4H-SiC, Ir atom occupying a Si lattice site, 4H polytype, charge -1, spin 1, on the hexagonal site of Si, about Cs symmetry, nucleus: C with 3 Si at 1.84 Å and 1 Ir at 2.08 Å, 2.08 Å from the atom with the most spin by HSE (remark: the ground state is unsure) => isotropic ¹³C hyperfine coupling a 13.0 MHz, axial ¹³C hyperfine coupling b (A∥ = a + 2b) 5.08 MHz, net spin on the atom (in its Voronoi cell) 0.149 electrons, net s spin on the atom (in its PAW sphere) 0.005 electrons, net p spin on the atom (in its PAW sphere) 0.057 electrons
cubic diamond (C), substitutional S, charge +1, spin 1/2, about C3v symmetry, nucleus: C with 3 C at 1.52 to 1.53 Å and 1 S at 1.82 Å, 1.82 Å from the atom with the most spin by r2SCAN on HSE06 geometries (remark: in a test radical the isotropic part was over 25% off the all-electron value) => isotropic ¹³C hyperfine coupling a 195 MHz, axial ¹³C hyperfine coupling b (A∥ = a + 2b) 16.4 MHz